DFT results

With PBEsol, we obtain for Ag6TiY2 [P6/mmm] a density of electronic states g(E) within roughly 0.2 eV on either side of the Fermi level of 0.930 states/eV per atom.
With r2SCAN, we obtain for BiAlS [Cmc21] a density of electronic states g(E) within roughly 0.2 eV on either side of the Fermi level of 0.134 states/eV per atom.